DFT results

formula & functional & closest Cu separation at the energetically most favourable adsorption site [Å] & height above the topmost atom of the clean surface at the most stable adsorption site [Å] & Bader charge at the preferred adsorption site [e] & absolute Hirshfeld spin moment of the adatom at its most stable site [μB] \\
\hline
isolated Rh adatom on Cu(100) & r²SCAN+rVV10 & 2.40 & 1.56 & -0.30 & 0.00 \\